Computed values

Calculations on CdHg3ZnSe5 in Imm2 with HISS yield an effective mass of electrons of 0.07 m_0.

Calculations on LiNbO3-type LiO₃Re with DFT (r2SCAN) yield a volume per atom of 10.0 Å^3/atom.

Calculations on the tetragonal NiRuSb₂Ti₂(110) surface in I-42d (film thickness 8.5 Å) with hybrid DFT (HSE06) yield a theoretical lowest direct band-gap energy E_dir of 0.708 eV.

With AM05, we obtain for a substitutional Cd impurity at the Zn site (Cd(Zn)) in tetragonal RuSc₂Zn₄ in P4/nmm (substitution level 1/16) a density of states within about 0.4 eV of the Fermi energy of 0.298 states/eV per atom.

With hybrid DFT (HSE06), we obtain for a substitutional Ga impurity at the Cd site (Ga(Cd)) in monoclinic CdH₂O₂ in Cm (substitution level 1/6) a ΔE_sub of 0.01 eV.

Calculations on rhombohedral CrNaSe₂ in R3m with DFT (r2SCAN) yield a hole eff. mass (directional harmonic avg.) of 1.179 m_0 and a largest local magnetic moment (spin contribution) of 3.088 μ_B. Experiment gives CrNaSe2 (R-3m) an ordered moment of 2.3 μB (for Cr, neutron diffraction).

Calculations on the tetragonal Ge₂Ir₂Sr(100) surface in I4/mmm (film thickness 6.3 Å) with DFT (r2SCAN) yield a theoretical band gap E_g of 0.00 eV.

With PET-OMat-S (machine-learned potential), we obtain for a neutral Al vacancy (V(Al)) in cubic AlHfMn₄ in F-43m (vs. pure elements, 24 atoms/cell) an E_f of 3.59 eV.